DFT results

At the PET-MAD-S 1.6 (machine-learned potential) level, a neutral zinc vacancy (V_Zn) (next to 2 La, 1 Rh and 9 Zn) in triclinic LaRhZn11 in P-1 (26-atom cell, from the pure elements) shows a defect formation enthalpy ΔH_f of 1.0 eV. At the DFT-HSE06 level, a neutral Zn-on-Cu antisite (site 3 of 4) in Cu9ZnGa2 in P4/mmm (48-atom cell, from the pure elements) (remark: doubtful: it includes the strain energy of another functional's geometry) shows a defect formation enthalpy ΔH_f of 0.2 eV. At the r2SCAN+rVV10 level, a neutral Sn vacancy in Nb4SnC2S in P-6m2 (32-atom cell, from the pure elements) (remark: doubtful) shows a defect formation enthalpy ΔH_f of 1.8 eV. According to SevenNet-0 (machine-learned potential), a neutral carbon-on-nitrogen antisite defect (C_N) in rhombohedral AgNCO in R-3 (24-atom cell, from the pure elements) (remark: doubtful: it relaxed to a cell whose proportions differ from the given one's by over 8%) has a defect formation enthalpy ΔH_f of 0.1 eV. According to DFT-HSE06, a neutral iodine vacancy (V_I) in a sheet of cadmium iodide (36-atom cell, I-rich) (remark: doubtful: it includes the strain energy of another functional's geometry) has a defect formation enthalpy ΔH_f of 2.9 eV. At the rMS-RPBEl level, a neutral gold vacancy (V_Au) (next to 12 Au) in cubic NiAu7 in Fm-3m (32-atom cell, Ni-rich) (remark: doubtful: it includes the strain energy of another functional's geometry) shows a defect formation enthalpy ΔH_f of 0.5 eV. According to PET-OMat-S (machine-learned potential), a neutral palladium vacancy (V_Pd) in tetragonal Yb2Pd2In in P4/mbm (40-atom cell, from the pure elements) (remark: doubtful: it relaxed to a cell whose proportions differ from the given one's by over 8%) has a defect formation enthalpy ΔH_f of 1.8 eV. According to DFT-HSE06, a neutral iron vacancy (V_Fe) in tetragonal ZrTi3Fe4 in P4/mmm (32-atom cell, from the pure elements) (remark: doubtful: it includes the strain energy of another functional's geometry) has a defect formation enthalpy ΔH_f of 1.2 eV.